Simulation summary

orthorhombic AgAu$_{5}$Cu (Imm2) by EAM (force field) => G$_{VRH}$ 32.92 GPa, Young's modulus (Voigt–Reuss–Hill average) 92.15 GPa, highest Gamma-point phonon wavenumber of the calculated cell 156.7 cm⁻¹, VRH Poisson's ratio 0.400, longitudinal wave velocity of the polycrystalline aggregate 3.411 km s⁻¹, speed of sound (shear waves, polycrystal) 1.395 km s⁻¹